Simulation summary

A Si atom occupying an Al lattice site (site 3 of 3) in GaAl6N7 (Imm2) (doped with 8.33% silicon) was studied in DD-RSH-CAM, where its calculated energy gap between occupied and unoccupied states equals 0.000 eV.
Within HSE06 hybrid DFT, a neutral vacancy on the Ta sublattice in VTaO4 (I41md) (supercell of 36 atoms) is found to have a calculated energy gap between occupied and unoccupied states of 1.967 eV, a cell spin magnetic moment of 7 μB and a largest atomic spin magnetic moment of 1.636 μB.
Within r2SCAN0, Zn substituting for Sn in SrSn2 (P-3m1) (1 in 18) is found to have a calculated energy gap between occupied and unoccupied states of 0.000 eV.
A neutral native In interstitial in In3N2P (P1) (supercell of 24 atoms) was studied in HSE06 hybrid DFT, where its calculated energy gap between occupied and unoccupied states equals 0.000 eV.
A P atom occupying a Se lattice site (next to 3 Sb) in Ge2Sb4Se3Te5 (Cm) (sublattice concentration 1/9) was studied in DFT-LDA, where its calculated energy gap between occupied and unoccupied states equals 0.000 eV.
A neutral vacancy on the In sublattice (site 1 of 5) in In5AlAs3Sb3 (Pm) (supercell of 24 atoms) was studied in HSE06 hybrid DFT, where its calculated energy gap between occupied and unoccupied states equals 0.000 eV.
A neutral Ga-on-P antisite in GaAlNP (Pmn21) (32-atom cell) was studied in DFT-LDA, where its calculated energy gap between occupied and unoccupied states equals 0.083 eV.
Within r2SCAN meta-GGA, a neutral Pt vacancy in CaCuPtO4 (Imma) (28-atom cell) (remark: doubtful: the moment doesn't fit the electron count, so bands are partly filled on this k-mesh) is found to have a calculated energy gap between occupied and unoccupied states of 0.000 eV and a calculated largest Eg near the Fermi energy of 0.208 eV.
Within r2SCAN+rVV10, a Pb atom occupying an In lattice site (site 2 of 4) in In4Ga2AsSb5 (P3m1) (sublattice concentration 1/12) is found to have a calculated energy gap between occupied and unoccupied states of 0.000 eV.
Ba3Ru4Ga4 (I-42m) was studied in HSE06 hybrid DFT, where its calculated energy gap between occupied and unoccupied states equals 0.000 eV.
A Ca atom occupying a Pt lattice site in 1T-platinum disulfide (sublattice concentration 1/9) was studied in rev-vdW-DF2, where its calculated energy gap between occupied and unoccupied states equals 0.000 eV.
Within PBE0-1/3, a neutral Ga vacancy in GaSi3C3N (Pm) (32-atom cell) is found to have a calculated energy gap between occupied and unoccupied states of 1.317 eV, a cell spin magnetic moment of 3 μB and a largest atomic spin magnetic moment of 0.506 μB.
Within BEEF-vdW, a neutral vacancy on the As sublattice (site 2 of 5) in In6Ga2P3As5 (P1) (supercell of 32 atoms) is found to have a calculated energy gap between occupied and unoccupied states of 0.000 eV.
A W atom occupying an In lattice site in cubic indium arsenide (F-43m) (sublattice concentration 1/16) was studied in r2SCAN+D3(BJ), where its calculated energy gap between occupied and unoccupied states equals 0.000 eV.
A Pt atom occupying a Bi lattice site (site 2 of 3) in tsumoite (bismuth monotelluride) (sublattice concentration 1/18) was studied in DFT-LDA, where its calculated energy gap between occupied and unoccupied states equals 0.000 eV.
A Zn atom occupying a Mo lattice site in scheelite-type strontium molybdate (sublattice concentration 1/8) was studied in HISS, where its calculated energy gap between occupied and unoccupied states equals 4.396 eV, its cell spin magnetic moment equals 4 μB and its largest atomic spin magnetic moment equals 0.837 μB.
A neutral vacancy on the S sublattice in MgHg4STe4 (Imm2) (supercell of 50 atoms) was studied in SCAN+rVV10, where its calculated energy gap between occupied and unoccupied states equals 0.161 eV.
A neutral vacancy on the B sublattice (site 1 of 2) in Ga2BP3 (P3m1) (supercell of 48 atoms) was studied in DFT-LDA (remark: doubtful: the moment doesn't fit the electron count, so bands are partly filled on this k-mesh), where its calculated energy gap between occupied and unoccupied states equals 0.000 eV.
Within N12, an O atom occupying a P lattice site (site 2 of 2) in Al2NP (P3m1) (sublattice concentration 1/8) is found to have a calculated energy gap between occupied and unoccupied states of 0.000 eV.
A neutral vacancy on the In sublattice (site 3 of 4) in In2Ga2PSb3 (Cm) (supercell of 48 atoms) was studied in HSE06 hybrid DFT, where its calculated energy gap between occupied and unoccupied states equals 0.000 eV.
Within vdW-DF-C09, a F atom occupying an O lattice site in Rb2HgO2 (I4/mmm) (sublattice concentration 1/18) is found to have a calculated energy gap between occupied and unoccupied states of 0.731 eV.
A Ni atom occupying a Cu lattice site in CuAu-ordered copper aluminum diselenide (sublattice concentration 1/8) was studied in HSE06+D3(BJ), where its calculated energy gap between occupied and unoccupied states equals 2.004 eV, its cell spin magnetic moment equals 1 μB and its largest atomic spin magnetic moment equals 0.886 μB.
Within DFT-LDA, a Cd atom occupying a Mn lattice site in SrMnF5 (C2/c) (sublattice concentration 1/4) (remark: not the ground state) is found to have a calculated energy gap between occupied and unoccupied states of 0.208 eV.
A neutral vacancy on the Si sublattice in WMn2Si (P4/mmm) (supercell of 32 atoms) was studied in DFT (PBEsol) (remark: doubtful: the moment doesn't fit the electron count, so bands are partly filled on this k-mesh), where its calculated energy gap between occupied and unoccupied states equals 0.000 eV.